Task: estimate the PBEsol on r²SCAN+rVV10 geometries result for an m-Hf0.5Zr0.5O2 (001) slab in vacuum (P21/c, 6 cation layers) (Hf and Zr in alternate planes, 2×1 cell, bare, doped with 2 Gd for Hf and 1 O vacancy per 53 Å² cell, dopants in the second cation layer at the face with the lower vacuum level before doping) (remark: the same calculation in r2SCAN+rVV10 missed its lab check; includes a lasting rearrangement of the host).
Answer: segregation energy relative to the film center (negative if favorable) 0.012 eV per Gd

Q: What does PBEsol on r²SCAN+rVV10 geometries give for a free-standing (101) slab of tetragonal (P42/nmc) HfO2 with 6 cation layers (indexed on a 3.6 × 3.6 × 5.2 Å cell, with 2 H2O taken up on each face, doped with 2 Gd for Hf and 1 O vacancy per 45 Å² cell, dopants in the outermost cation layer at the face with the lower vacuum level before doping) (remark: the same calculation in r2SCAN+rVV10 missed its lab check; includes the doped film's leaving its phase; the doped film is only metastable with the dopants in the middle)?
A: The segregation energy relative to the film center (negative if favorable) is -0.242 eV per Gd.